Simulation summary

Formula & Theory & Binding energy [meV/Å²] & Spacing [Å] & Interface dipole [eV] \\
\hline
LaOCl on ZrNBr & r²SCAN+rVV10 & 11.7 & 3.38 & -0.00795 \\
bilayer with HfSe2 on top of MoxW1−xS2 (x = 0.75) & r²SCAN+rVV10 & 15.6 & 3.44 & -0.00551 \\